First-principles data

Ni2Si (Pnma), migration of the Cl interstitial
functional: r2SCAN+rVV10 on rescaled r2SCAN geometries
remark: not checked against measurements; the small cell strains the interstitial, raising its energy; the small cell strains the saddle, raising its energy; an unconverged hop may be higher
migration barrier for diffusion along [010] (without zero-point energy): 0.61 eV
migration barrier for diffusion along [010] (with zero-point energy from r2SCAN): 0.61 eV

Ti/Ir(111) (single adatom, B step, triangular microfacet)
functional: r2SCAN+rVV10
remark: this method missed its lab check on barriers; the program warned about an electronic state
hopping barrier on the upper terrace: 0.398 eV
barrier for descending the step by a hop, from its upper edge: 0.687 eV
Ehrlich-Schwoebel barrier by a hop (descent saddle less terrace saddle): 0.438 eV
barrier for descending the step by exchange, from its upper edge: 0.726 eV
Ehrlich-Schwoebel barrier by exchange (descent saddle less terrace saddle): 0.477 eV

a-In-W-O (In:W = 5:1) containing an H_i defect, N = 165 atoms, sample 4
functional: r2SCAN
remark: a learned potential made the glass; not checked against measurements; the RPA puts such levels lower in energy
transition level below conduction band (+1/-1, between each charge's most stable site, counting only the hydride at -1): -0.91 eV
transition level below conduction band (+1/-1, between each charge's most stable site): -0.35 eV

α-cristobalite SiO2(101) surface with 4.9 single silanol groups per nm², band of the O-H stretch of weakly hydrogen-bonded OH bonded to Si (the lower in wavenumber of 2 such; one mode per cell) at the reacting site after the step O-H* + HfCp2Me2 → O-Hf(C5H5)2Me* + CH4, A_cell = 1.6 nm²
functional: PBEsol
remark: not checked against measurements; the product may have lower forms; rough, from few k-points
infrared intensity (per cell, summed over both in-plane directions): 1300 km/mol

α-Al2O3(0001) surface without adsorbates, band of the antisymmetric Al-O stretch of O bonded to three Al and Hf (mixed with the symmetric Hf-O stretch of O bonded to three Al and Hf; Al-O stretch of O bonded to three Al and Hf; the higher in wavenumber of 2 such; one mode per cell) at the reacting site before the step HfCl3* → HfCl2* + Cl* (earlier: HfCl4 dissociates at its bond to Cl), A_cell = 1.4 nm²
functional: PBEsol
remark: not checked against measurements; other bonds also changed, which the equation doesn't show
infrared intensity (per cell, field normal to the surface): 44 km/mol

AlN(10-10), with one NH2 on each top Al and one H on each top N, band of the bend of NH bonded to three Al (the 2nd highest in wavenumber of 4 such; one mode per cell) at the reacting site before the step N-H* + N-Hf(NH2)3* → (N)2Hf(NH2)2* + NH3 (earlier: HfCl4 binds at N-H and loses Cl as HCl, then NH3 replaces the grafted group's Cl with NH2, releasing HCl (three times)), 0.9 nm² cell
functional: r2SCAN+rVV10
remark: not checked against measurements
infrared intensity (per cell, field normal to the surface): 1.4 km/mol

GaN(0001), with three F for every four top Ga atoms, after replacing 3.8 N per nm² by 3 F each, 1.05 nm² cell
functional: HSE06//r2SCAN+rVV10
remark: a rebuilt layer, which a real surface needn't reach; the polar slab has an unscreened field
shift of the vacuum level from the unmodified surface (against the potential deep in the slab): 0.07 eV

InGaZnO4 (amorphous, surface OH: 6.9 nm⁻²), band of the bend of OH bonded to In and Zr (the 3rd highest in wavenumber of 3 such; one mode per cell) at the reacting site after the step O-ZrCl3* + H2O → O-ZrCl2(OH)* + HCl (earlier: ZrCl4 binds at O-H and loses Cl as HCl), A_cell = 1.2 nm²
functional: rev-vdW-DF2
remark: such values missed their lab check in r2SCAN+rVV10; one small patch, and a learned potential made the glass; other bonds also changed, which the equation doesn't show; the product may have lower forms
harmonic wavenumber: 762 cm-1

gas-phase dissociation TaCl4(NHMe) → TaCl3(NHMe) + Cl
functional: CCSD(T)//ωB97X-D3(BJ)
remark: not checked against measurements
bond dissociation energy at 0 K: 3.87 eV

shorted capacitor of wurtzite Al0.67Sc0.33N (0001) on Pt(111) and under Hf-ended HfN(111), 8 cation planes thick, ordered alloy with zigzag chains of the rarer cation, fcc Pt and rock-salt HfN strained to fit the film, abrupt single-domain model, polarized toward the top interface
functional: LDA on r2SCAN+rVV10 geometries
remark: the same calculation in HSE06 missed its lab check; a band edge may be pinned at the Fermi level
electron barrier (interface that the polarization points away from): 1.32 eV
electron barrier (interface that the polarization points toward): 0.14 eV
hole barrier (interface that the polarization points away from): 1.12 eV
hole barrier (interface that the polarization points toward): 2.30 eV

amorphous In-Ga-Zn oxide (In:Ga:Zn = 2:3:1), O atom (bonded to 1 In and 2 Ga; 3.38 Å from the defect) at interstitial H (charge +1; as a hydroxyl; nearest metals Zn at 2.3 Å, Zn at 2.4 Å, Ga at 2.4 Å, Ga at 2.5 Å and In at 3.0 Å)
functional: r2SCAN
remark: such values missed their lab check; a learned potential made the glass
quadrupole coupling C_Q of ¹⁷O: 3.47 MHz
field-gradient asymmetry η: 0.18

bare amorphous HfO2, etch step CH3F(g) → CH3 (on 1 O) + F (on 1 Hf), with the surface's O-Hf formed, and Hf-O parted (CH3F breaking its C-F bond), 1.19 nm² cell
functional: transition-state theory on r2SCAN+rVV10
remark: not checked against measurements; one patch of a glass that a learned potential made
log10 of the rate of crossing the barrier in s⁻¹ (from the gas at 1 Torr, per free site, 250 °C): 1.5
log10 of the rate of crossing the barrier in s⁻¹ (from the gas at 1 Torr, per free site, 600 °C): 1.7
log10 of the rate constant of crossing the barrier in s⁻¹ (from the adsorbed state, 25 °C): -4.6
log10 of the rate constant of crossing the barrier in s⁻¹ (from the adsorbed state, 250 °C): 2.6
log10 of the rate constant of crossing the barrier in s⁻¹ (from the adsorbed state, 600 °C): 6.5

amorphous In-Ga-O with In:Ga = 2:1, O atom (of a hydroxyl; neighbours In at 2.11 Å (which has 6 O), In at 2.14 Å (6 O), In at 2.35 Å (6 O); H at 0.975 Å; 0.97 Å from the defect) at interstitial H (charge -1; as a hydroxyl; nearest metals In at 2.4 Å, In at 2.5 Å, In at 2.5 Å, In at 2.6 Å and Ga at 3.0 Å)
functional: r2SCAN
remark: such values missed their lab check; a learned potential made the glass; metals trap two of the electrons, and in HSE06 such forms are almost never as stable as charge +1; includes a lasting rearrangement of the glass
quadrupole coupling C_Q of ¹⁷O: -5.29 MHz
field-gradient asymmetry η: 0.33

dissociation of adsorbed SiCl4 into SiCl3* and Cl* on Si-terminated MoSi2(112) (tetragonal phase) bearing 2.4 (CH3)3CN per nm², lateral cell area: 1.65 nm²
functional: rev-vdW-DF2
remark: the barrier may be too high, as the path starts above the reactants' lowest state; the surface itself rearranges; the layer rearranges into a higher form than its reference, and a lower one may exist; the barrier may be too low, as DFT didn't follow the whole path
Si-Cl distance in the transition state (breaking bond): 2.57 Å
magnitude of the transition state's imaginary frequency (rigid slab): 126 cm-1
net Bader charge on the adsorbate in the transition state: -0.76 e
zero-point correction to the forward barrier: -0.05 eV

the second transition state in the aqueous oxidation of the Si-Si bond of SiH2-Si on an edge of a ten-atom cage cut from silicon and capped with H, as on a (100) face (a cluster model of silicon) by H2O2 with F⁻, 3 further explicit waters, etchant at 1 mol/L, its parts already together, multistep oxidation; at this point: Si-O forms, Si-Si breaks, O-O breaks and H transfer
functional: B3LYP-D4/C-PCM
Si-Si distance (bond to the leaving group): 2.485 Å
magnitude of the imaginary frequency: 497 cm-1

amorphous In-Zn-O with In:Zn = 1:3, Zn atom (bonded to 4 O; 3.88 Å from the defect) at an O vacancy with one H 3.7 Å away (charge -1; as H on metal; the missing O was bonded to 4 Zn; the metals nearest to the vacant site are Zn at 1.3 Å, Zn at 1.7 Å, Zn at 1.7 Å, Zn at 2.8 Å and In at 3.3 Å)
functional: r2SCAN
remark: not checked against measurements; a learned potential made the glass; it may ionize in a larger cell; metals trap two of the electrons, and in HSE06 such forms are almost never as stable as charge +1; includes a lasting rearrangement of the glass; without the cell's charged background, about 0.2 eV higher per unit of positive charge; with the core hole its sign may differ
initial-state Zn 1s binding-energy shift (relative to its element's mean in the defect-free film): 0.21 eV
initial-state Zn 1s binding-energy shift (relative to the same atom without the defect): -0.12 eV